According to r2SCAN with HSE06 band edges, interstitial Ni in rhombohedral LaAlO3 [R-3c] (in the growth that favours it most, with chemical potentials relative to the elements of 0 eV for Ni) (remark: not converged with the cell's size; a lower state may be missing; not checked against measurements) has a formation energy with Fermi level at valence band top (charge +3) of -1.49 eV.